Simulation summary

Task: estimate the ωB97M-V/SMD//B3LYP-D4 result for the Si-Cl cleavage reaction between the OH⁻ anion and halogen-etched silicon in aqueous media (cluster model: Si(SiH3)3-Cl) (2 further explicit waters, etchant at 1 mol/L, direct path with no adduct) (remark: this method missed its lab check).
Answer: electronic complexation energy (reactant complex minus separated reactants) -24.7 kJ/mol and product complex (PC) electronic energy relative to infinitely separated reactants -147.8 kJ/mol

Q: What does r2SCAN with a full core hole give for an O atom (neighbours Ga at 1.82 Å (which has 4 O), Zn at 1.94 Å (4 O), In at 2.07 Å (5 O)) in non-crystalline InGaZnO4 formed by cooling at 3 kelvin per picosecond (defect-free, quenched sample 6, 1 eV broadening, energy scale calibrated to ZnO's measured peak) (remark: such values missed their lab check; a learned potential made the glass)?
A: The onset energy of the oxygen K-edge NEXAFS spectrum at the 0.25 Mb level is 532.22 eV, the intensity-weighted mean energy of the O K-edge absorption (528–548 eV) is 538.47 eV, the E_peak (O K-edge XAS, peak 1 of 3) is 535.4 eV, the energy of the 2nd of 3 peaks in the O K-edge XANES is 539.0 eV and the O K-edge photoabsorption peak location (no. 3 of 3) is 545.6 eV.

Task: estimate the r²SCAN result for Pca2_1 ZrO2:(Y,Gd) with 3.12% Y and 3.12% Gd on the cation sublattice and 1.56% charge-compensating V_O on the O sublattice (stress-free, one quasi-random Zr30YGdO63 cell, uniform polarization reversal with oxygen crossing the cation planes, through Pbcm) (remark: not checked against measurements).
Answer: barrier height for polarization switching 142.1 meV per formula unit, energy of the polarization-reversed state with respect to the starting state, for a fixed dopant arrangement 2.7 meV per formula unit and half of the polarisation reversal 2P_s along the c-axis 67.7 μC cm⁻²

Q: What does optB88-vdW//rev-vdW-DF2 give for the surface reaction Si3H8(ad) → SiH3SiHSiH3(ad) + H(ad) on the Si termination of C54-TiSi2(111) in the presence of 5.9 preadsorbed I atoms per nm² (1.36 nm² cell) (remark: the same calculation in rev-vdW-DF2 missed its lab check on clean surfaces' barriers; it may split as it lands; the layer has a lower arrangement that the search missed)?
A: The activation energy (Ea) relative to the adsorbed reactant state is 1.27 eV.

Q: What does r2SCAN+rVV10 give for the etch step *Si + *NH2 + HBr(g) → *Si-Br + NH3(g) (HBr turning NH2 into NH3; once the site has reacted with 2 HBr) on uncovered (0001) surface of beta-phase Si3N4 (1.50 nm² cell) (remark: the surface is metastable, as it has a lower form)?
A: The ZPE correction to the activation energy from the adsorbed state is -0.04 eV, the ZPE correction to ETS (referenced to the separated reactants) is 0.03 eV and the zero-point vibrational energy (ZPVE) correction to the pre-reaction adsorption energy is 0.07 eV.

Q: What does transition-state theory on rev-vdW-DF2//r2SCAN+rVV10 give for the reaction O-H* + SiMe2Cl2 → O-SiMe2Cl* + HCl (first ligand exchange) on SiO2 (amorphous, OH coverage 4.1 nm⁻²) (1.45 nm² cell) (remark: r2SCAN+rVV10 missed its lab check on barriers; one patch of a glass that a learned potential made)?
A: The decadic logarithm of the unimolecular rate constant (s⁻¹) for reaction of the adsorbed complex at 300 °C is 0.5 and the decadic logarithm of the unimolecular rate constant (s⁻¹) for reaction of the adsorbed complex at 400 °C is 2.1.

Q: What does PBEsol ΔSCF on r2SCAN+rVV10 geometries give for a C atom (in a molecule with no bond to the surface; bonded to 2 H, C and Ru; one of 2 alike) of intact adsorbed tricarbonyl(2,3-dimethylbutadiene)ruthenium on Al2O3 (amorphous, 7.2 surface OH per nm²) (coverage 0.90 per nm²) (remark: not checked against measurements; one small patch, and a learned potential made the glass; the surface is metastable, as it has a lower form)?
A: The core-level C 1s binding-energy shift (relative to C bonded to 2 H, C and Ru in gaseous Ru(dmbd)(CO)3) is -0.53 eV.

Q: What does detailed balance with unit sticking on rev-vdW-DF2 give for CH2CCHNH2 adsorbed on Al/Cu-terminated θ-CuAl2(101) (remark: this method missed its lab check on binding energies)?
A: The log10 of the thermal desorption rate constant k_des in s⁻¹ at 200 °C is -3.6, the log10 of the thermal desorption rate constant k_des in s⁻¹ at 300 °C is 0.3 and the log10 of the thermal desorption rate constant k_des in s⁻¹ at 400 °C is 3.0.

Task: estimate the HSE06 result for a near-interface V_In in a pseudomorphic In0.5Ga0.5As/InP(001) heterostructure (5.1 Å into the In0.5Ga0.5As from interface 1, at a site bonded to 4 As) (remark: one site in one model; one charge is only metastable; the defect moves or rebonds away from this site; not converged with the cell's size; this method missed its lab check).
Answer: position of the vertical +1 → 0 level above the top of the valence band of In0.5Ga0.5As 1.08 eV, Franck-Condon shift in the final state of the +1 → 0 charge transition 0.27 eV, position of the vertical 0 → +1 level above the top of the valence band of In0.5Ga0.5As 0.32 eV, Franck-Condon shift in the final state of the 0 → +1 charge transition 0.49 eV and mass-weighted displacement ΔQ between charge states +1 and 0 8.1 amu^½ Å

Task: estimate the r2SCAN+rVV10 result for a freestanding (001)-oriented tetragonal Hf0.5Zr0.5O2 (P42/nmc) thin film with a thickness of 8 cation layers (indexed on a 3.6 × 3.6 × 5.2 Å cell, Hf and Zr in alternate planes, with 2 H2O taken up on each face per 26 Å² cell) (remark: not checked against measurements; it may have no barrier to the lower form; sensitive to the arrangement of H; only metastable).
Answer: average cation Bader charge in cation layer 1 (counted from the surface with the higher vacuum level) 2.70 e, average cation Bader charge in cation layer 2 (counted from the surface with the higher vacuum level) 2.67 e, average cation Bader charge in cation layer 3 (counted from the surface with the higher vacuum level) 2.69 e, average cation Bader charge in cation layer 4 (counted from the surface with the higher vacuum level) 2.68 e, average cation Bader charge in cation layer 5 (counted from the surface with the higher vacuum level) 2.68 e and average cation Bader charge in cation layer 6 (counted from the surface with the higher vacuum level) 2.68 e

Q: What does RPBE//r2SCAN+rVV10 give for the etch step *Zr + *OH + HI(g) → *Zr-I + H2O(g) (HI turning OH into H2O) on hydroxylated monoclinic ZrO2(-111), with 2.3 terminal OH, 2.3 bridging OH and 2.3 H2O per nm² (1.33 nm² cell) (remark: not checked against measurements)?
A: The net energy change from isolated reactants to isolated products is -0.49 eV, the energy change on forming the adsorbed products from the separated reactants is -0.89 eV and the E_des of the gaseous product is 0.40 eV.

Task: estimate the LDA result for antipolar o-HfO2 (Pbca) with 6.25% In cation substitution compensated by 1.56% vacancies on the O sublattice (clamped to the polar phase's (111) plane at 0% biaxial strain, in its own lowest orientation, one quasi-random Hf30In2O63 cell) (remark: not checked against measurements).
Answer: relative energy (polar Pca2_1 film = 0) -12.9 meV per formula unit

Q: What does PBE0-D3(BJ)//ωB97X-D3(BJ) give for the gas-phase oxidative addition Ru(acac)2(CO) + N2H4 → Ru(acac)2(NH2)2(CO) (acac: acetylacetonate) (remark: the same calculation in ωB97M-V missed its lab check on transition metals' reaction enthalpies; a species has a lower, rearranged form)?
A: The enthalpy of reaction at 298 K is -4.5 kJ/mol.

Task: estimate the PBEsol + non-self-consistent spin-orbit coupling on rescaled r2SCAN geometries result for a free-standing 0.44 nm thick (10-10) film of ditantalum nitride [P-3m1] (5 atomic layers, both faces Ta-terminated and cut 0.89 Å above the next Ta layer, 300 K, current along [0001]) (remark: not checked against measurements).
Answer: conductance per unit width in the ballistic limit (Fermi energy shifted by -0.2 eV) 5.25 G₀/nm, conductance per unit width in the ballistic limit (Fermi energy shifted by -0.1 eV) 4.98 G₀/nm, conductance per unit width in the ballistic limit (Fermi energy shifted by +0.1 eV) 4.63 G₀/nm and conductance per unit width in the ballistic limit (Fermi energy shifted by +0.2 eV) 4.37 G₀/nm

Q: What does r²SCAN give for Fe on Al's site in zinc-blende AlAs [F-43m] (in its lowest form at each charge) (remark: not checked against measurements)?
A: The relaxation volume in charge state 0 is -0.8 Å³, the slope of the defect formation energy versus biaxial strain in the (001) plane (tensile positive) for charge state 0 is 4 meV/% and the strain coefficient of the formation energy for uniaxial stress along [110], tension positive, charge state q = 0 is 2 meV/%.

Q: What does HSE06 give for a substitutional Co dopant (Co_{C}) in diamond (carbon) (net spin 1 μB at charge 0 and 2 μB at charge -1) (remark: such energies were too low in their lab check)?
A: The vertical emission energy for radiative capture of an electron by the defect in charge state 0 is 1.80 eV, the vertical defect-to-conduction-band transition energy, initial charge -1 is 2.26 eV, the vertical PL energy, valence band hole captured by the defect at q = -1 is 3.03 eV and the vertical hole photoionization energy of the defect in charge state 0 is 3.49 eV.

Q: What does HSE06 give for Rh on Al's site in In3AlAs4 [P-43m] (an ordered alloy)?
A: The shortest Rh–As separation, defect charge 0 is 2.41 Å, the Δr(Rh) from the lattice site, q = 0 is 0.01 Å, the shortest Rh–As separation, defect charge -1 is 2.45 Å and the Δr(Rh) from the lattice site, q = -1 is 0.01 Å.

Task: estimate the transition-state theory on RPBE with r2SCAN+rVV10's prefactor result for a single Bi adatom on bare CoSi2(111), ending in a Si-Co-Si trilayer (remark: the same calculation in r2SCAN+rVV10 missed its lab check on barriers).
Answer: per-path rate constant for hopping in the lowest-barrier direction at 25 °C 13 s⁻¹, per-path rate constant for hopping in the lowest-barrier direction at 100 °C 2200 s⁻¹, per-path rate constant for hopping in the lowest-barrier direction at 250 °C 760000 s⁻¹ and per-path rate constant for hopping in the lowest-barrier direction at 400 °C 1.9e+07 s⁻¹

Task: estimate the HSE06 ΔSCF result for an Al atom (bonded to 4 N at 1.85 to 1.88 Å; 1.9 Å from the defect's centre; 1.5 Å into the Al0.25Ga0.75N from the interface at the N face (000-1) of Al0.25Ga0.75N) at an N dangling bond (backed by two Ga and one Al) (charge 0; spin moment 1 μB; 1.1 Å into the Al0.25Ga0.75N from the interface at the N face (000-1) of Al0.25Ga0.75N) in a stack of SiO2 on polar Al0.25Ga0.75N surfaces (remark: atoms' shifts narrowly missed their lab check; one small model of the interface; the mean of any spin-split line; the frozen core made Al's shifts 12% off in test molecules).
Answer: Al 2p core-level shift relative to the mean binding energy inside defect-free Al0.25Ga0.75N -0.14 eV

Task: estimate the rev-vdW-DF2 with HSE06 band edges result for the B interstitial (B_{i}) in ordered AlSb0.125As0.875 [F-43m] (an ordered alloy, with the pure elements as reservoirs) (remark: a lower state may be missing; not checked against measurements).
Answer: formation energy for EF in the middle of the band gap 3.35 eV and thermodynamically stable charge state at EF = E_VBM + Eg/2 1 e

Q: What does DD-r2SCAN give for a Cr atom occupying a Zn lattice site (Cr_{Zn}) in wurtzite zinc(II) oxide [P63mc] (in its lowest form at each charge) (remark: not checked against measurements)?
A: The relaxation volume ΔV_rel of the +2 charge state, Fermi energy at the valence band edge is 5.4 Å³, the defect relaxation volume in charge state +2 at EF = E_CBM is 10.3 Å³, the dE_f/dε_∥ ((001) biaxial strain, tension positive, charge state +2, EF = E_VBM) is -88 meV/% and the strain derivative of the defect formation energy under uniaxial tension along [100], charge state +2, Fermi level at the VBM is -24 meV/%.

Q: What does DD-r2SCAN give for a Ba–H defect pair (Ba_{Hf}–H_{i}) in monoclinic hafnia [P21/c] (net spin 1 μB at charge -2 and 0 μB at charge -3) (remark: one charge is never the lowest (negative U); the host also self-traps holes; such barriers missed their lab check, and real ones can be far lower)?
A: The activation barrier for capture of a hole at charge -3, Marcus model is 0.19 eV.

Task: estimate the r2SCAN ΔSCF result for an O atom (bonded to 2 Hf at 1.97 to 2.12 Å and 1 La at 2.25 Å; bonded to the added La; 4.4 Å into the monoclinic HfO2(010) from the electrode's outer plane) at La on Hf's site (2.8 Å into the monoclinic HfO2(010) from the electrode's outer plane) in a stack of monoclinic HfO2(010) sandwiched between TiN(001) electrodes with an excess of 3.7 O atoms/nm² (remark: atoms' shifts narrowly missed their lab check; one small model of the interface; the oxide's binding energies are probably too high).
Answer: O 1s BE (vs. EF, calibrated to one measured line) 530.07 eV

Task: estimate the RPBE//rev-vdW-DF2 result for the reaction MoO2(acac)2* → MoO2(CH3C(O)CHC(CH2)O)(acac)* + H* on Mo(321) precovered with 5.4 Al per nm² (1.67 nm² cell, acac: acetylacetonate).
Answer: activation energy (Ea) relative to the adsorbed reactant state 0.20 eV and ETS − E(gas-phase reactant) -2.54 eV

Task: estimate the PBEsol result for substitutional Co on an W site at the coincidence interface between tetragonal WSi2(110) and Si-terminated cubic 3C-SiC(111) (one solute atom per 0.71 nm², matched at 4:9 surface cells, rotated by 0.2°, SiC strained by -1.7% and -2.5%) (remark: not checked against measurements; an idealized interface, with no sites tried inside the SiC).
Answer: segregation energy at the most stable site, relative to a substitutional site in bulk WSi2 (negative = favorable segregation) -1.90 eV

Q: What does HSE06 on r2SCAN geometries give for an O atom (neighbours Ga at 1.81 Å (which has 4 O), Zn at 1.91 Å (3 O), Zn at 1.93 Å (4 O); 3.91 Å from the defect) at an O vacancy holding one H (charge 0; as H on metal; the missing O was bonded to 1 Ga and 3 Zn; nearest metals Ga at 2.0 Å, Zn at 2.0 Å, Zn at 2.3 Å, Zn at 2.4 Å and Ga at 3.6 Å) in a-GaZnO (Ga:Zn = 1:2) (remark: a learned potential made the glass; this form is never the stable one in HSE06)?
A: The s-channel spin population in the atom's projector augmented-wave sphere is 0.004 electrons and the l = 1 projected spin population in the atom's PAW augmentation sphere is 0.033 electrons.

Q: What does PBEsol give for randomly placed Mg atoms on Al sites in Al3Sc [Pm-3m] (2.9 per 100 lattice sites, or 4% of the Al sites)?
A: The typical Mg–Mg nearest-neighbor distance is 5.20 Å, the typical interatomic distance from magnesium to the closest scandium atom is 2.94 Å, the typical interatomic distance from magnesium to the closest aluminum atom is 2.89 Å, the typical Sc–Sc nearest-neighbor distance is 4.04 Å, the typical interatomic distance from scandium to the closest aluminum atom is 2.87 Å and the typical Al–Al nearest-neighbor distance is 2.87 Å.

Q: What does HSE06 give for O vacancy with added N near the amorphous HfO2/amorphous SiO2 interface (0.3 Å into the amorphous HfO2 from interface 1) (remark: one site in one model)?
A: The total spin magnetic moment (q = +2) is 1 Bohr magnetons, the shortest bond length of the N atom, to O, charge state +2 is 1.357 Å, the IAO partial charge on N (charge state +2) is -0.34 e and the Hirshfeld spin moment of the N atom carrying the most spin, charge state +2 is 0.62 Bohr magnetons.

Task: estimate the RPBE result for a single Mo adatom on two layers of pseudomorphic Pd on Cu(100) (remark: the same calculation in r2SCAN+rVV10 missed its lab check on metal adatoms; the adatom is partly embedded, or the surface buckles under it; probably depends on the cell's size; functionals disagree on its spin; the added element's arrangement is assumed).
Answer: energy of adsorption from the free atom (negative for stable adsorption) -4.967 eV

Q: What does rev-vdW-DF2 give for NiCp2 adsorbed on Ni/Si-terminated NiSi(111) precovered with 5.2 Cl per nm² (1.54 nm² cell) (remark: the layer rearranges into a higher form than its reference, and a lower one may exist; the search may have missed a lower arrangement of the layer)?
A: The closest C(ads)–Si(surf) contact is 1.98 Å, the longest Ni-C bond length in the adsorbate is 2.15 Å and the maximum C-C bond length within the adsorbate is 1.55 Å.

Q: What does ωB97X-D3(BJ) give for the gas-phase conversion of Al(CH3)(NH2)2 to Al(NH2)3 via protonolysis by NH3 with release of CH4?
A: The reacting Al-C bond length in reactant 1 is 1.95 Å, the MBO of the reacting Al–C bond in reactant 1 is 1.10, the q_Hirshfeld(Al) in the first reactant is 0.58 e, the r(H-N) for the reacting bond of reactant 2 is 1.01 Å and the H-N Mayer BO (reacting bond, reactant 2) is 1.00.

Task: estimate the r²SCAN result for the metal atom (of those within 4 Å) whose 1s level changes most at an O vacancy (charge +2) in a-InGaO (In:Ga = 1:1) (remark: such values missed their lab check, which had only other elements; a learned potential made the glass; some sites aren't minima in HSE06; some sites include a lasting rearrangement of the glass).
Answer: mean absolute ¹¹⁵In NQCC (C_Q) for the 7 sites with 6 O in the first coordination shell 247 MHz